Formula; Space group; Functional; Remark; Result
tetragonal NbTiSi; I4/mmm, tetragonal; PET-OMat-S (machine-learned potential); -; volume 15.9 Å³ per atom
Ge5C; P3m1; r2SCAN; without LO-TO splitting; highest zone-center phonon frequency 636 cm⁻¹